* Li4Cl3Br in C2/m, under biaxial strain of +1.5% in the (001) plane: GGA-PBEsol energy relative to the unstrained cell 1.415 meV/atom, mean in-plane stress, positive in tension 0.948 GPa
* cubic NaTaO3 in Pm-3m, at 16 GPa: GGA-PBE (remark: doubtful) electron effective mass 0.40 m_e
* CrTaN2 in P-3m1: SevenNet-l3i5 (machine-learned potential) elastic constant C44 127.7 GPa, Poisson's ratio (Hill average) 0.271, longitudinal speed of sound in a polycrystal 6.163 km/s, transverse speed of sound in a polycrystal 3.457 km/s, elastic Debye temperature 537.2 K
* Al3Ga2In2P7 in I-4m2, -3% uniaxial strain parallel to [001]: GGA-PBEsol lattice constant a 3.982 Å, lattice constant c 37.87 Å, density 3.688 g/cm³, mean distance to the nearest neighbour 2.387 Å, shortest distance from P to its first shell of neighbours 2.363 Å, longest distance from P to its first shell of neighbours 2.507 Å